r2SCAN gives a Sb-for-Si substitution (Sb_{Si}) (site 2 of 2) in Mg3 N8 Si3 Y2 in Pm (site fraction 1/6) a computed maximum gap around the Fermi energy of 1.318 eV and a computed energy gap between occupied and unoccupied states of 0.000 eV.
PBEsol gives Sn6Ge14As in Cm (middle pair) an electronic density of states near the Fermi level (within about 0.4 eV) of 0.223 states/eV per atom.
SCAN+rVV10 predicts that Cl substituting for S in CsAu3S2 in P-3m1 (1 in 12) (remark: doubtful: it includes the strain energy of another functional's geometry) has a ΔE_sub of 0.77 eV.
PBEsol predicts that a (101̄0)-oriented As2 Cu1 Zr6 surface in P6̄2m (12.8 Å thick layer) has a computed energy gap of 0.00 eV.
SCAN+rVV10 gives Co11Pb3Si2 in P4/mmm (remark: doubtful: it includes the strain energy of another functional's geometry) a ΔE_f of 0.18 eV atom⁻¹.
LDA predicts that a substitutional vanadium atom in nickel in Fm3̄m (site fraction 1/27) (remark: doubtful: it includes the strain energy of another functional's geometry) has a ΔE_sub of -1.22 eV.
HISS+SOC predicts that a (100)-oriented I5 Na4 Rb1 surface in C2/m (13.4 Å thick layer) has a computed energy gap of 4.32 eV.
HSE06 gives a (112̄0)-oriented lithium niobite surface in R3m (10.1 Å thick layer) an ionization potential of 3.32 eV.
r2SCAN gives a two-dimensional crystal of Se6 Ti2 Zr1 an a-axis lattice constant of 3.656 angstrom, a b of 18.96 angstrom and a geometric thickness (center to center of the outermost atoms) of 3.129 angstrom.
r2SCAN predicts that Al1 N8 Sc1 Y6 in P2/m has an a-axis lattice constant of 5.856 angstrom, a b of 3.362 angstrom and a cell length c of 11.11 angstrom.
HSEsol gives a neutral Al monovacancy (V_{Al}) (site 5 of 6) in Al6 Ga1 N3 P4 in R3m (42-atom supercell) (remark: doubtful) a net spin magnetic moment per cell of 1.012 Bohr magnetons.
LDA predicts that a (100)-oriented Cd1 Hg1 Se5 Zn3 surface in Imm2 (8.2 Å thick layer) has an electron affinity (EA) of 4.54 eV.
BEEF-vdW predicts that YAgSnPbS4 in P2/m has a computed energy gap of 0.83 eV.
optB86b-vdW gives neutral Pt on the Ga site (Pt_{Ga}) in Ca1 Ga1 Pt1 in P6̄m2 (36-atom supercell) an electronic density of states near the Fermi level (within about 0.4 eV) of 0.529 states/eV per atom.
HSE06 predicts that a (110)-oriented Os1 Sb1 Te1 surface in P2₁/c (8.9 Å thick layer) (remark: doubtful: it includes the strain energy of another functional's geometry) has a specific surface energy of 1.64 J m-2.
HSE06 gives Hf3 Pb1 in Pm3̄m an electronic density of states near the Fermi level (within about 0.4 eV) of 0.713 states/eV per atom, a polycrystalline shear modulus in the Voigt-Reuss-Hill approximation of 57.18 GPa, a VRH-averaged elastic modulus E of 146.1 GPa, a single-crystal elastic constant C11 of 151.7 GPa, a single-crystal elastic constant C12 of 88.09 GPa and a single-crystal elastic constant C44 of 84.68 GPa.